First-principles data

We ran LAK on r2SCAN geometries on an In atom (bonded to 5 O; to 6 O without the defect; 3.57 Å from the defect) at an O vacancy holding one H (charge -1; as H on metal; the missing O was bonded to 2 In and 1 Ga; nearest metals In at 1.9 Å, Ga at 1.9 Å, In at 2.4 Å, Zn at 2.6 Å and Zn at 3.3 Å) in amorphous multicomponent oxide with In, Ga and Zn cations in a mole ratio of 2:1:3 (remark: such values missed their lab check, which had only other elements; a learned potential made the glass; it may ionize in a larger cell; metals trap two of the electrons, and in HSE06 such forms are almost never as stable as charge +1) and found that its ¹¹⁵In quadrupolar coupling constant C_Q is 163 MHz.
We ran PBE0-D3(BJ)/SMD//B3LYP-D4 with 12 explicit outer waters on the complexation equilibrium [Ce(C2H4NO2)2(H2O)5]⁺ + C2H4NO2⁻ ⇄ [Ce(C2H4NO2)3(H2O)3] + 2 H2O in water (ligand, in any protonation state: glycinate) (remark: the same calculation in ωB97M-V/SMD missed its lab check; the method's mean absolute error on like measurements is 3.3 log units) and found that its decadic logarithm of the complexation constant at 25 °C is 0.5.
When Zn2SnO4 (P4122) with 12.5% W substitution for Zn (3.1×10²¹ cm⁻³) (dopants: neutral and periodic, site neighbors: 6 O, lattice: undoped r2SCAN, site symmetry: 2, SOC: off) is calculated with HSE06 on r2SCAN geometries (remark: not checked against measurements), the ε_F − ε_c for the undoped host with a jellium background at matched electron concentration is 2.056 eV.
We ran LAK on r2SCAN geometries on an O atom (bonded to 2 In and 2 Zn; 3.46 Å from the defect) at an O vacancy (charge +2; the missing O was bonded to 4 Zn; nearest metals Zn at 2.5 Å, Zn at 2.6 Å, Zn at 2.6 Å, Zn at 2.9 Å and Zn at 3.0 Å) in amorphous multicomponent oxide with In, Ga and Zn cations in a mole ratio of 5:1:6 (remark: such values missed their lab check; a learned potential made the glass) and found that its nuclear quadrupole coupling constant C_Q of ¹⁷O is 3.45 MHz.
When Ga(OH)2F + H2O → Ga(OH)3 + HF (gas-phase protonolysis) is calculated with collision-limit rate theory on r2SCAN-D4//ωB97X-D3(BJ) (remark: the same calculation in ωB97M-V missed its lab check on rates; no saddle was found, and the real rate may be far lower), the log10 rate constant (upper bound, cm3 molecule-1 s-1, 100 °C, high-P limit) is -13.9, the log10 rate constant (upper bound, cm3 molecule-1 s-1, 200 °C, high-P limit) is -13.0, the log10 rate constant (upper bound, cm3 molecule-1 s-1, 300 °C, high-P limit) is -12.3 and the log10 rate constant (upper bound, cm3 molecule-1 s-1, 400 °C, high-P limit) is -11.9.
We ran HSE06 hybrid DFT on Si-site Ni in zinc-blende Si0.5Ge0.5 (ordered alloy, lowest-energy configuration for each charge state) (remark: the same atoms are lower as another defect; the spin is unsure; it may have changed its form; a charge isn't stable at this strain; not checked against measurements) and found that its (+1/0) charge transition level above the VBM at -1% strain under uniaxial stress along [110], most favorable defect orientation is -0.043 eV.
When Pd2Si (P-62m) (Fe2P-type structure, in shear on (0001) along [-12-10], other stresses relaxed) is calculated with r2SCAN meta-GGA, the minimum optical phonon frequency at Γ (14% shear strain, imaginary shown as negative) is 1.02 THz.
We ran HSE06 hybrid DFT on substitutional zinc (Zn_Hf) near the interface in an amorphous HfO2-on-InGaZnO4 stack, both layers amorphous (z = 5.5 Å into a-HfO2 (z = 0 at interface 2), bonding neighbors: 7 O) (remark: one site in one model; involves a charge at which the stack's own anions bond to each other; this method missed its lab check) and found that its defect level (0/-2) above E_V of a-InGaZnO4 is 1.79 eV, its E_C − E_t (0/-2, a-InGaZnO4) is 0.83 eV, its defect level (0/-2) above E_V of a-HfO2 is 1.41 eV and its E_C − E_t (0/-2, a-HfO2) is 4.15 eV.
We ran HSE06 hybrid DFT on the Au–Cr complex (Au_Si–Cr_i) in elemental silicon (charge -1, spin 2, about Cs symmetry, nucleus: Si with 4 Si at 2.32 to 2.42 Å and 1 Cr at 2.51 Å, 2.51 Å from the atom with the most spin) (remark: sensitive to the k-mesh; the isotropic part lacks core polarization) and found that its smallest-magnitude principal value of the ²⁹Si hyperfine tensor is 10.1 MHz, its middle principal silicon-29 HFC value by magnitude is 10.2 MHz and its ²⁹Si A-tensor eigenvalue of greatest magnitude is 13.1 MHz.
When the reaction AlCH3(g) + H* → AlH(CH3)* (insertion in a surface bond) at a surface Si atom on H-capped 4H-SiC(11-20) (cell area 1.07 nm²) is calculated with r2SCAN+rVV10, the new Al-Si bond length in the product is 2.49 Å and the new Al-H bond length in the product is 1.60 Å.
We ran HSE06 hybrid DFT on wurtzite GaN with Cr on 25% of the cation sites (stress-free, one quasi-random Ga36Cr12N48 cell, single domain) (remark: the same calculation in r2SCAN+rVV10 missed its lab check; an electronic state is unsure) and found that its substrate-clamped piezoelectric response d33,f along c is 3.85 pm/V.
When SiCl4* dissociation to SiCl3* + Cl* on the Ru/Si termination of CsCl-type RuSi(110), F-precovered at 12.3 nm⁻² (supercell area of 0.97 nm²) is calculated with harmonic transition-state theory on r2SCAN+rVV10//rev-vdW-DF2 (remark: the same calculation in rev-vdW-DF2 missed its lab check on clean surfaces' barriers; the layer has a lower arrangement that the search missed; the surface itself rearranges; counts from the reactant's rearranged layer; the top may be too high, as its layer is in a higher form than the reactant's; may include a further rebuilding of the surface; only an estimate, as no saddle converged; DFT didn't follow the whole path), the log10(s_r) at 300 °C, with s_r the reactive sticking coefficient without blocking by the layer is -28.3.
We ran transition-state theory on PBEsol on a stepped V(110) surface with a single Ti adatom at a close-packed step (remark: the same calculation in r2SCAN+rVV10 missed its lab check on barriers) and found that its edge-diffusion jump rate per path along the base of the step at 25 °C is 1.3e+09 s⁻¹, its edge-diffusion jump rate per path along the base of the step at 100 °C is 6.1e+09 s⁻¹, its edge-diffusion jump rate per path along the base of the step at 250 °C is 3.4e+10 s⁻¹ and its edge-diffusion jump rate per path along the base of the step at 400 °C is 9e+10 s⁻¹.
When the N–vacancy complex (N_Se–V_Se) in zinc monoselenide (global-minimum configuration found for each charge state) is calculated with HSE06 hybrid DFT (remark: not checked against measurements), the (+/−) thermodynamic transition level above the valence band edge is 1.85 eV, the pressure coefficient of the energy separation from the VBM up to the (+1/-1) level is -135 meV/GPa and the pressure derivative of the (+1/-1) level depth below the conduction-band minimum is 207 meV/GPa.
When interstitial C near the interface of SiO2 on 4H-SiC(11-20) (4.6 Å into the amorphous SiO2 from interface 2, bonded to 1 O + 1 Si at charge +2, bonded to 1 O + 2 Si at charge -2) is calculated with HSE06 hybrid DFT (remark: one site in one model; a metastable level; includes a wider rearrangement of the stack; this method missed its lab check), the (+1/0) charge transition level above the VBM of 4H-SiC is 0.31 eV, the +1/0 ionization level below the CBM of 4H-SiC is 2.83 eV, the defect level (+1/0) above E_V of a-SiO2 is 2.51 eV and the E_C − E_t (+1/0, a-SiO2) is 4.96 eV.
When (Y, V) co-doped monoclinic Hf0.5Zr0.5O2 (P21/c) with 9.38% Y and 9.38% V on the cation sites (σ = 0, single SQS configuration, Hf13Zr13Y3V3O64) is calculated with r2SCAN+rVV10, the average clamped static dielectric constant is 22.1, the lowest eigenvalue of the clamped static dielectric tensor is 17.3, the intermediate principal clamped static permittivity ε^S is 23.5 and the maximum principal value of the clamped static dielectric tensor (constant strain) is 25.4.